Simulation summary

1. the gas-phase addition OsO4 + HI → OsO3(OH)I: ωB97M-V//ωB97X-D3(BJ) (remark: not checked against measurements) reaction enthalpy at 298 K 48.4 kJ/mol, Gibbs energy of reaction at 100 °C and 1 bar 95.4 kJ/mol, Gibbs energy of reaction at 200 °C and 1 bar 108.3 kJ/mol, Gibbs energy of reaction at 300 °C and 1 bar 121.2 kJ/mol, Gibbs energy of reaction at 400 °C and 1 bar 133.9 kJ/mol